| formula | space group | theory | result |
|---|---|---|---|
| NaGaSi<sub>3</sub>O<sub>8</sub> feldspar | - | r2SCAN meta-GGA | occupation n_4s per Ga atom 0.5; centroid of the occupied Ga 4s PDOS (E<sub>VBM</sub> = 0) -5.86 eV; occupation n_4p per Ga atom 0.8; centroid of the occupied Ga 4p PDOS (E<sub>VBM</sub> = 0) -3.42 eV; occupation n_3p per Si atom 0.9; centroid of the occupied Si 3p PDOS (E<sub>VBM</sub> = 0) -4.39 eV |
| In2Ga4Sn3 | C2/m | r2SCAN meta-GGA | occupation n_5s per In atom 1.3; centre of gravity of the occupied In 5s states with respect to the Fermi energy -4.75 eV; occupation n_5p per In atom 1.7; centre of gravity of the occupied In 5p states with respect to the Fermi energy -3.77 eV; occupation n_4s per Ga atom 1.2; centre of gravity of the occupied Ga 4s states with respect to the Fermi energy -5.89 eV |
| MgVSn<sub>4</sub> | I4/mcm | r2SCAN meta-GGA | occupation n_3d per V atom 4.0; centre of gravity of the occupied V 3d states with respect to the Fermi energy -1.33 eV; occupation n_5s per Sn atom 1.6; centre of gravity of the occupied Sn 5s states with respect to the Fermi energy -6.96 eV; occupation n_5p per Sn atom 2.8; centre of gravity of the occupied Sn 5p states with respect to the Fermi energy -2.87 eV |
| Hf<sub>3</sub>GeP<sub>2</sub> | Immm | r2SCAN meta-GGA | occupation n_3p per P atom 3.8; centre of gravity of the occupied P 3p states with respect to the Fermi energy -4.52 eV |
| Rb<sub>3</sub>CeAc<sub>2</sub>S<sub>6</sub> | C2/m | r2SCAN+rVV10 | occupation n_4p per Rb atom 6.0; centroid of the occupied Rb 4p PDOS (E<sub>VBM</sub> = 0) -11.67 eV; occupation n_5d per Ce atom 1.7; occupation n_4f per Ce atom 1.2; centroid of the occupied Ce 4f PDOS (E<sub>VBM</sub> = 0) -0.27 eV; occupation n_6d per Ac atom 1.7 |
| Pb(SCN)Cl | Pnma | r2SCAN meta-GGA | occupation n_6s per Pb atom 2.0; centroid of the occupied Pb 6s PDOS (E<sub>VBM</sub> = 0) -6.29 eV; occupation n_6p per Pb atom 1.0; centroid of the occupied Pb 6p PDOS (E<sub>VBM</sub> = 0) -3.17 eV; occupation n_2p per C atom 2.1; centroid of the occupied C 2p PDOS (E<sub>VBM</sub> = 0) -4.04 eV |
| TaVCrRu | P4mm | r2SCAN meta-GGA | occupation n_4d per Ru atom 7.3; centre of gravity of the occupied Ru 4d states with respect to the Fermi energy -3.34 eV |
| La<sub>2</sub>Pt<sub>4</sub>Ga<sub>3</sub>Sb | P-4m2 | r2SCAN meta-GGA | occupation n_5p per Sb atom 3.2; centre of gravity of the occupied Sb 5p states with respect to the Fermi energy -4.31 eV |
| Ti<sub>6</sub>NiTe<sub>2</sub> | P-62m | r2SCAN meta-GGA | occupation n_5p per Te atom 4.4; centre of gravity of the occupied Te 5p states with respect to the Fermi energy -5.30 eV |
| Li<sub>2</sub>ScNpTe<sub>4</sub> | P2/m | r2SCAN+rVV10 | occupation n_3d per Sc atom 1.6; centroid of the occupied Sc 3d PDOS (E<sub>VBM</sub> = 0) -2.75 eV; occupation n_6d per Np atom 2.1; occupation n_5f per Np atom 4.2; centroid of the occupied Np 5f PDOS (E<sub>VBM</sub> = 0) -0.92 eV; occupation n_5s per Te atom 1.7 |
| La<sub>6</sub>CoRhIr<sub>2</sub> | R3 | r2SCAN meta-GGA | occupation n_5d per La atom 2.1; centre of gravity of the occupied La 5d states with respect to the Fermi energy -2.07 eV; occupation n_4f per La atom 0.2; centre of gravity of the occupied La 4f states with respect to the Fermi energy -1.90 eV; occupation n_3d per Co atom 8.0; centre of gravity of the occupied Co 3d states with respect to the Fermi energy -1.27 eV |
| Zr<sub>12</sub>AuAl<sub>3</sub> | P4/mmm | r2SCAN meta-GGA | occupation n_4d per Zr atom 3.1; centre of gravity of the occupied Zr 4d states with respect to the Fermi energy -1.48 eV; occupation n_5d per Au atom 9.5; centre of gravity of the occupied Au 5d states with respect to the Fermi energy -4.86 eV; occupation n_3p per Al atom 2.4; centre of gravity of the occupied Al 3p states with respect to the Fermi energy -2.21 eV |
| BaPdZnGa2 | I-4m2 | r2SCAN meta-GGA | occupation n_5p per Ba atom 5.9; centre of gravity of the occupied Ba 5p states with respect to the Fermi energy -13.53 eV; occupation n_4d per Pd atom 9.4; centre of gravity of the occupied Pd 4d states with respect to the Fermi energy -3.11 eV; occupation n_3d per Zn atom 10; centre of gravity of the occupied Zn 3d states with respect to the Fermi energy -7.44 eV |
| BaCa3Mg4 | P4/mmm | r2SCAN meta-GGA | occupation n_5p per Ba atom 6.0; centre of gravity of the occupied Ba 5p states with respect to the Fermi energy -13.91 eV |
| ZnFeRhO4 | Imma | r2SCAN+U | occupation n_3d per Zn atom 9.9; centroid of the occupied Zn 3d PDOS (E<sub>VBM</sub> = 0) -5.84 eV; occupation n_3d per Fe atom 5.7; centroid of the occupied Fe 3d PDOS (E<sub>VBM</sub> = 0) -6.85 eV; occupation n_4d per Rh atom 7.3; centroid of the occupied Rh 4d PDOS (E<sub>VBM</sub> = 0) -2.40 eV |
| Y2Al2Sn | Cmmm | r2SCAN meta-GGA | occupation n_4d per Y atom 2.3; centre of gravity of the occupied Y 4d states with respect to the Fermi energy -2.15 eV; occupation n_3p per Al atom 2.2; centre of gravity of the occupied Al 3p states with respect to the Fermi energy -2.91 eV; occupation n_5s per Sn atom 1.3; centre of gravity of the occupied Sn 5s states with respect to the Fermi energy -7.77 eV |
| CaZnGaAl<sub>2</sub> | I4mm | r2SCAN meta-GGA | occupation n_3p per Al atom 2.5; centre of gravity of the occupied Al 3p states with respect to the Fermi energy -3.61 eV |
| C<sub>13</sub>H<sub>16</sub>ClN<sub>5</sub>O<sub>3</sub>PtS | P-1 | r2SCAN+rVV10 | occupation n_2p per N atom 3.3; centroid of the occupied N 2p PDOS (E<sub>VBM</sub> = 0) -6.47 eV; occupation n_1s per H atom 0.6; centroid of the occupied H 1s PDOS (E<sub>VBM</sub> = 0) -6.26 eV; occupation n_3p per S atom 3.8; centroid of the occupied S 3p PDOS (E<sub>VBM</sub> = 0) -4.10 eV |
| La<sub>2</sub>NiSnO<sub>6</sub> | R-3 | r2SCAN+U | occupation n_5s per Sn atom 0.6; centroid of the occupied Sn 5s PDOS (E<sub>VBM</sub> = 0) -6.90 eV; occupation n_5p per Sn atom 0.8; centroid of the occupied Sn 5p PDOS (E<sub>VBM</sub> = 0) -4.29 eV; occupation n_2p per O atom 5.0; centroid of the occupied O 2p PDOS (E<sub>VBM</sub> = 0) -2.52 eV |
| Y3CuIn3Ge2 | P-62m | r2SCAN meta-GGA | occupation n_5p per In atom 2.2; centre of gravity of the occupied In 5p states with respect to the Fermi energy -3.42 eV; occupation n_4s per Ge atom 1.3; centre of gravity of the occupied Ge 4s states with respect to the Fermi energy -8.86 eV; occupation n_4p per Ge atom 3.0; centre of gravity of the occupied Ge 4p states with respect to the Fermi energy -2.88 eV |
| β-Ba<sub>3</sub>Y(BO<sub>3</sub>)<sub>3</sub> | - | r2SCAN meta-GGA | occupation n_5p per Ba atom 5.9; centroid of the occupied Ba 5p PDOS (E<sub>VBM</sub> = 0) -10.56 eV; occupation n_4d per Y atom 1.2; centroid of the occupied Y 4d PDOS (E<sub>VBM</sub> = 0) -3.19 eV; occupation n_2p per B atom 1.1; centroid of the occupied B 2p PDOS (E<sub>VBM</sub> = 0) -3.93 eV |
| Sc<sub>3</sub>Ti<sub>2</sub>TaN<sub>6</sub> | C2/m | r2SCAN meta-GGA | occupation n_3d per Sc atom 1.6; centre of gravity of the occupied Sc 3d states with respect to the Fermi energy -4.28 eV; occupation n_3d per Ti atom 2.4; centre of gravity of the occupied Ti 3d states with respect to the Fermi energy -3.81 eV; occupation n_5d per Ta atom 3.0; centre of gravity of the occupied Ta 5d states with respect to the Fermi energy -4.93 eV |
| CuMg4Al9Si9O36 | P2 | r2SCAN meta-GGA | occupation n_2p per O atom 5.2; centroid of the occupied O 2p PDOS (E<sub>VBM</sub> = 0) -4.76 eV |
| ordered VSe<sub>0.5</sub>S<sub>1.5</sub> | C2/m | r2SCAN+rVV10 | occupation n_3d per V atom 3.7; centre of gravity of the occupied V 3d states with respect to the Fermi energy -2.86 eV; occupation n_4p per Se atom 4.4; centre of gravity of the occupied Se 4p states with respect to the Fermi energy -3.09 eV; occupation n_3p per S atom 4.5; centre of gravity of the occupied S 3p states with respect to the Fermi energy -3.55 eV |
| LaMg<sub>2</sub>Au<sub>2</sub>Ge<sub>2</sub> | R-3m | r2SCAN meta-GGA | occupation n_4s per Ge atom 1.5; centre of gravity of the occupied Ge 4s states with respect to the Fermi energy -8.88 eV; occupation n_4p per Ge atom 3.5; centre of gravity of the occupied Ge 4p states with respect to the Fermi energy -3.06 eV |
| KBC<sub>4</sub>N<sub>4</sub> | I4<sub>1</sub>/a | r2SCAN meta-GGA | occupation n_2p per N atom 3.5; centroid of the occupied N 2p PDOS (E<sub>VBM</sub> = 0) -0.89 eV |
| CsPbPaS<sub>4</sub> | Imma | r2SCAN+rVV10 | occupation n_5f per Pa atom 1.7; centroid of the occupied Pa 5f PDOS (E<sub>VBM</sub> = 0) -1.24 eV; occupation n_3p per S atom 4.6; centroid of the occupied S 3p PDOS (E<sub>VBM</sub> = 0) -1.80 eV |
| 1T-PdS<sub>2</sub> | - | r2SCAN+rVV10 | occupation n_4d per Pd atom 8.5; centre of gravity of the occupied Pd 4d states with respect to the Fermi energy -4.52 eV; occupation n_3p per S atom 4.3; centre of gravity of the occupied S 3p states with respect to the Fermi energy -3.80 eV |
| RbBrO<sub>4</sub> | Pnma | r2SCAN meta-GGA | occupation n_4p per Rb atom 6.0; centroid of the occupied Rb 4p PDOS (E<sub>VBM</sub> = 0) -7.40 eV; occupation n_4p per Br atom 1.7; centroid of the occupied Br 4p PDOS (E<sub>VBM</sub> = 0) -5.81 eV; occupation n_2p per O atom 4.8; centroid of the occupied O 2p PDOS (E<sub>VBM</sub> = 0) -1.71 eV |
| C15H15AsMoO3Si | P-1 | r2SCAN+rVV10 | occupation n_2p per C atom 2.9; centroid of the occupied C 2p PDOS (E<sub>VBM</sub> = 0) -4.87 eV; occupation n_4s per As atom 1.6; centroid of the occupied As 4s PDOS (E<sub>VBM</sub> = 0) -9.18 eV; occupation n_4p per As atom 2.7; centroid of the occupied As 4p PDOS (E<sub>VBM</sub> = 0) -2.72 eV |
| Bi<sub>2</sub>RuO<sub>6</sub> | C2/m | r2SCAN meta-GGA | occupation n_6s per Bi atom 1.8; centroid of the occupied Bi 6s PDOS (E<sub>VBM</sub> = 0) -8.83 eV; occupation n_6p per Bi atom 1.3; centroid of the occupied Bi 6p PDOS (E<sub>VBM</sub> = 0) -4.27 eV; occupation n_4d per Ru atom 5.5; centroid of the occupied Ru 4d PDOS (E<sub>VBM</sub> = 0) -5.17 eV |
| Mg<sub>4</sub>NiPt<sub>5</sub> | P4/mmm | r2SCAN meta-GGA | occupation n_3d per Ni atom 8.7; centre of gravity of the occupied Ni 3d states with respect to the Fermi energy -2.12 eV; occupation n_5d per Pt atom 9.3; centre of gravity of the occupied Pt 5d states with respect to the Fermi energy -3.31 eV |